At the B3LYP level, rhombohedral C2SiTi in R3m shows a computed electronic band gap of 2.52 eV. Experiment gives KIO3 (P1) an optical gap of 4.02 eV (single crystal, 298 K, optical absorption edge). According to HSE06@PBE, rhombohedral potassium iodate (R3 symmetry before relaxation) has a computed electronic band gap of 3.49 eV. According to revPBE+D3(BJ), tetragonal Br2F2LiSb in P4mm has an electron effective mass m* of 0.30 m_e. According to PBE0@PBE, monoclinic AlAs2Ga in Cm has a computed direct gap Eg,dir of 2.232 eV. According to PET-OMAD-S (machine-learned potential), trigonal BInN2 in P3m1 has a lowest Γ-point phonon frequency excluding acoustic modes (imaginary reported as negative) of 190.2 cm^-1. At the PBEsol level, trigonal Al2InO6Y in P-3m1 shows a second-order elastic constant C13 of 146.8 GPa, a second-order elastic constant C33 of 296.2 GPa, a second-order elastic constant C44 of 121.3 GPa, an isotropic Poisson ratio (VRH) of 0.299, a polycrystalline longitudinal sound velocity of 7.693 km s⁻¹ and a transverse elastic wave velocity in the polycrystal of 4.117 km s⁻¹. According to LDA, ScN in P63/mmc (-1.5% biaxial strain in the (0001) plane) has a strain perpendicular to the (0001) plane of 0.700 %. According to r2SCAN, Pb2TiSnO6 in Pmm2 has a computed electronic band gap of 2.71 eV.